First-principles data

Zn4SeTe2S (No. 8) (+1.6% uniaxial strain along [001], other dimensions held) was studied in DSH, where its calculated smallest direct gap equals 2.050 eV.
TiSeO (P31) was studied in DD-r2SCANH, where its calculated smallest direct gap equals 2.582 eV.